DFT results

According to r2SCAN+rVV10, C<sub>9</sub>H<sub>11</sub>N<sub>3</sub>O<sub>2</sub>S [P-1] has an electron density of states mass of 6.3 m_e, an effective density of conduction states at 300 K of 4e+20 per cm³, a distance to the next conduction band of 0.01 eV, a hole mass of 3.7 m_e, a hole density of states mass of 5.4 m_e and an effective density of valence states at 300 K of 3.2e+20 per cm³. According to r2SCAN+rVV10, the Ca-Dy-Bi compound Ca<sub>3</sub>DyBi<sub>3</sub> [Cc] has an electron density of states mass of 3.1 m_e, an effective density of conduction states at 300 K of 1.4e+20 per cm³, a distance to the next conduction band of 0.00 eV, a hole mass of 0.25 m_e, a hole density of states mass of 0.31 m_e and an effective density of valence states at 300 K of 4.4e+18 per cm³. At the r2SCAN+rVV10 level, rubidium yttrium scandium telluride (Rb<sub>3</sub>YSc<sub>2</sub>Te<sub>6</sub>) [C2/m] shows an electron density of states mass of 1.7 m_e, an effective density of conduction states at 300 K of 5.6e+19 per cm³, a distance to the next conduction band of 0.14 eV, a hole mass of 0.48 m_e, a hole density of states mass of 0.97 m_e and an effective density of valence states at 300 K of 2.4e+19 per cm³. According to r2SCAN+U, strontium cobalt rhodium oxide (Sr<sub>3</sub>Co<sub>2</sub>RhO<sub>9</sub>) [C2] has an electron density of states mass of 3.8 m_e, an effective density of conduction states at 300 K of 1.9e+20 per cm³, a distance to the next conduction band of its spin of 0.16 eV, a hole mass of 5.8 m_e, a hole density of states mass of 5.5 m_e and an effective density of valence states at 300 K of 3.3e+20 per cm³. At the r2SCAN+rVV10 level, C<sub>20</sub>H<sub>24</sub>Mo<sub>2</sub>N<sub>2</sub>O<sub>8</sub> [P-1] shows an electron density of states mass of 5.8 m_e, an effective density of conduction states at 300 K of 3.5e+20 per cm³, a distance to the next conduction band of 0.27 eV, a hole density of states mass of 23 m_e, an effective density of valence states at 300 K of 2.8e+21 per cm³ and a distance to the next valence band of 0.30 eV. At the r2SCAN+U level, lanthanum magnesium molybdenum oxide (La<sub>2</sub>MgMoO<sub>6</sub>) [P2<sub>1</sub>/c] shows an electron density of states mass of 10 m_e, an effective density of conduction states at 300 K of 8e+20 per cm³, a distance to the next conduction band of its spin of 0.00 eV, a hole mass of 6.3 m_e, a hole density of states mass of 7.4 m_e and an effective density of valence states at 300 K of 5.1e+20 per cm³. According to r²SCAN, RbNa<sub>6</sub>SbO<sub>6</sub> [R-3m] has an electron density of states mass of 0.35 m_e, an effective density of conduction states at 300 K of 5.3e+18 per cm³, a distance to the next conduction band of 3.56 eV, a hole mass of 8.9 m_e, a hole density of states mass of 7.2 m_e and an effective density of valence states at 300 K of 4.9e+20 per cm³. According to r²SCAN, cesium copper tin fluoride (Cs<sub>2</sub>Cu<sub>3</sub>SnF<sub>12</sub>) [R-3m] has an electron density of states mass of 3.6 m_e, an effective density of conduction states at 300 K of 1.7e+20 per cm³, a distance to the next conduction band of its spin of 0.69 eV, a distance to the conduction bottom of the other spin of 0.48 eV, a hole mass of 6.3 m_e and a hole density of states mass of 4.0 m_e.